Simulation summary

otherwise H-covered Si(001)-2×1 with rebonded SB steps, reaction PCl3(g) → PCl2* + Cl* (dissociative adsorption) at two neighbouring rebonded atoms at a step's foot (bare Si and bare Si), 4.73 nm² cell by r2SCAN+rVV10 (remark: not checked against measurements) => reactant adsorption energy (negative if bound) -1.55 eV, overall reaction energy, from the separated reactants to the product -3.39 eV
α-cristobalite SiO2(101) with 4.9 F per nm², ligand transfer F* + AlCl(CH3)2 → Cl* + AlF(CH3)2, which hands Cl to a top Si atom (originally bonded to 3 O and 1 F), 1.63 nm² cell by RPBE//r2SCAN+rVV10 (remark: not checked against measurements) => reactant adsorption energy before reaction (negative means binding) 0.13 eV, reaction energy ΔE = E(separated products) − E(separated reactants) 0.31 eV
Si0.5Ge0.5(100) with each Si–Ge dimer capped by OH at Si and H at Ge, alternating sides along the row, etch step (*Ge)(*GeH)(*Si)Si(OH) + HBr(g) → (*GeH)(*Si)SiBr(OH) + *GeH (HBr breaking the Si-Ge back bond), target Si bound before the step to O at 1.66 Å, another Si at 2.36 Å and two Ge neighbours at 2.39 and 2.47 Å, 2.39 Å bond severed, in-plane cell area 1.22 nm² by r2SCAN+rVV10 (remark: not checked against measurements; one random arrangement of the alloy) => E_ads of the reactant (negative if bound) -0.48 eV, relative energy of the product at the best site found (separated reactants as zero) -0.43 eV
pristine β-Si3N4(0001), etch step *Si + *NH2 + HF(g) → *Si-F + NH3(g) (HF turning NH2 into NH3; once the site has reacted with 2 HF), periodic slab with a lateral area of 1.50 nm² by rev-vdW-DF2//r2SCAN+rVV10 (remark: not checked against measurements; the surface is metastable, as it has a lower form) => E_ads of the reactant (negative if bound) -0.69 eV